Computed values

Q: What does PET-OMAD-S (machine-learned potential) give for Ga3Al2N4P (space group R3m) (+1% biaxial strain in the (10-10) plane) (remark: without LO-TO splitting)?
A: The highest phonon wavenumber at q = 0 (without LO–TO splitting) is 725 cm-1.

Task: estimate the r²SCAN result for Na2Li2SnO4 (space group C2/m) (uniaxial strain ε = -1.5% along [100]) (remark: without LO-TO splitting).
Answer: highest phonon wavenumber at q = 0 (without LO–TO splitting) 607 cm-1

Q: What does r²SCAN give for Al2B2N2SbAs (space group Cm) (remark: without LO-TO splitting)?
A: The highest phonon wavenumber at q = 0 (without LO–TO splitting) is 815 cm-1.

Task: estimate the BEEF-vdW result for Pt2CuIn (space group Fm-3m) (remark: without LO-TO splitting).
Answer: highest phonon wavenumber at q = 0 (without LO–TO splitting) 167 cm-1

Q: What does SevenNet-l3i5 (machine-learned potential) give for NbCoNiAl (space group F-43m) (at 4.5 GPa) (remark: without LO-TO splitting)?
A: The highest phonon wavenumber at q = 0 (without LO–TO splitting) is 246 cm-1.

Task: estimate the GAM result for BaSrAgBi (space group F-43m) (at 2 gigapascals) (remark: without LO-TO splitting).
Answer: highest phonon wavenumber at q = 0 (without LO–TO splitting) 104 cm-1

Task: estimate the GGA-PBEsol result for MoPd2 (space group Immm) (remark: without LO-TO splitting).
Answer: highest phonon wavenumber at q = 0 (without LO–TO splitting) 218 cm-1

Task: estimate the SOGGA result for PdIn (space group Pm-3m) (remark: without LO-TO splitting).
Answer: highest phonon wavenumber at q = 0 (without LO–TO splitting) 152 cm-1

Q: What does rVV10 give for As2Sb2S3Se3 (space group R3m) (remark: without LO-TO splitting)?
A: The highest phonon wavenumber at q = 0 (without LO–TO splitting) is 271 cm-1.

Q: What does PET-MAD-S 1.6 (machine-learned potential) give for NaLiSn2F6 (space group R3) (remark: without LO-TO splitting)?
A: The highest phonon wavenumber at q = 0 (without LO–TO splitting) is 455 cm-1.

Task: estimate the r2SCAN+D3(BJ) result for As3PSe6 (space group Pm) (on the lattice of As3PTe6) (remark: without LO-TO splitting).
Answer: highest phonon wavenumber at q = 0 (without LO–TO splitting) 355 cm-1

Q: What does GGA-PBEsol give for La2Ag3Al (space group Cm) (remark: without LO-TO splitting)?
A: The highest phonon wavenumber at q = 0 (without LO–TO splitting) is 255 cm-1.

Q: What does PET-OMat-S+D3(BJ) (machine-learned potential) give for Cu4Zr2Se3S3 (space group Cm) (remark: without LO-TO splitting)?
A: The highest phonon wavenumber at q = 0 (without LO–TO splitting) is 358 cm-1.

Task: estimate the rVV10 result for ordered NiTe0.25S0.75 (space group Pm) (remark: without LO-TO splitting).
Answer: highest phonon wavenumber at q = 0 (without LO–TO splitting) 334 cm-1

Task: estimate the r²SCAN result for Y2FeZnC (space group P4/mmm) (+3.6% [110] uniaxial strain, lateral dimensions fixed) (remark: without LO-TO splitting).
Answer: highest phonon wavenumber at q = 0 (without LO–TO splitting) 708 cm-1

Task: estimate the GGA-PBEsol result for Ga2AlN2P (space group Imm2) (remark: without LO-TO splitting).
Answer: highest phonon wavenumber at q = 0 (without LO–TO splitting) 652 cm-1

Q: What does GGA-PBEsol give for Hf2RuAu (space group Fm-3m) (remark: without LO-TO splitting)?
A: The highest phonon wavenumber at q = 0 (without LO–TO splitting) is 137 cm-1.

Q: What does GGA-PBEsol give for MgPb4SSe4 (space group R3m) (remark: without LO-TO splitting)?
A: The highest phonon wavenumber at q = 0 (without LO–TO splitting) is 286 cm-1.

Q: What does r²SCAN give for MgZn2Se2Te (space group Imm2) (remark: without LO-TO splitting)?
A: The highest phonon wavenumber at q = 0 (without LO–TO splitting) is 281 cm-1.

Task: estimate the HSEsol result for ZrRuFeSn (space group F-43m) (uniaxial strain ε = +2.4% along [110]) (remark: without LO-TO splitting).
Answer: highest phonon wavenumber at q = 0 (without LO–TO splitting) 249 cm-1

Task: estimate the DFT-LDA result for CsScS2 (space group P6_3/mmc) (uniaxial strain ε = -1.5% along [1-100]) (remark: without LO-TO splitting).
Answer: highest phonon wavenumber at q = 0 (without LO–TO splitting) 375 cm-1

Task: estimate the r²SCAN result for Sr3PbS4 (space group Pmmm) (on the lattice of Sr3PbSe4) (remark: without LO-TO splitting).
Answer: highest phonon wavenumber at q = 0 (without LO–TO splitting) 213 cm-1

Task: estimate the r²SCAN result for CdSnO3 (space group Pnma) (remark: without LO-TO splitting).
Answer: highest phonon wavenumber at q = 0 (without LO–TO splitting) 713 cm-1

Q: What does rVV10 give for SiF4 (space group I-43m) (remark: without LO-TO splitting)?
A: The highest phonon wavenumber at q = 0 (without LO–TO splitting) is 923 cm-1.